Computed values

r2SCAN run on Ta2Si in I4/mcm, (101) surface finished: surface energy = 2.78 J/m²
PBEsol+DMFT at 600 K, paramagnetic run on Bi2O7Ru2 in Fd-3m, cubic finished: mass enhancement by DMFT = 2.25, electronic heat capacity coefficient γ by DMFT, per formula unit = 20.5 mJ/(mol K²), largest instantaneous local moment along one axis by DMFT = 1.79 μB, paramagnet's largest lasting local moment along one axis by DMFT = 1.00 μB, paramagnet's gap by DMFT = 0.0 eV
r2SCAN run on IrZr4 in P-42_1c, tetragonal finished: volume = 21.8 Å³ per atom
PBEsol run on N2PbSc3(10-11) slab in P6_3/mmc, hexagonal finished: surface energy = 1.48 J/m²
r2SCAN run on ThCr4Al8 in I4/mmm finished: energy of formation = -0.28 eV per atom
r2SCAN+rVV10 run on As16S17(1 0 -1) slab in P2, monoclinic finished: surface energy = 0.16 J/m²
HSE06 run on LiAg2Cl3 in Cmc21 finished: calculated band gap = 3.70 eV
r2SCAN run on rhombohedral Bi in R-3m finished: shear modulus = 13.9 GPa, Young's modulus = 35.9 GPa [lab value: shear modulus = 12 GPa (static), Young's modulus = 32 GPa (rhombohedral)]
r2SCAN+rVV10 run on Cu2GeS3TeZn in P1, triclinic finished: shear modulus = 34 GPa, Young's modulus = 88 GPa
HSE06 run on ordered ZnTe0.5Se0.5 in R3m, rhombohedral finished: calculated band gap = 1.55 eV [lab value: ZnTe0.5Se0.5 (alloy, F-43m): band gap = 2.3 eV]
r2SCAN run on GeSSc2 in R-3m, rhombohedral finished: volume = 19.5 Å³ per atom
r2SCAN run on Co7Ti in Fm-3m, cubic finished: energy of formation = -0.05 eV per atom